Al2In4N4SbP in Cm by DFT-LDA (remark: doubtful: it includes the strain energy of another functional's geometry) => E<sub>mix</sub> (ref. AlIn<sub>2</sub>N<sub>2</sub>P and AlIn<sub>2</sub>N<sub>2</sub>Sb, both Imm2) 18.52 meV atom⁻¹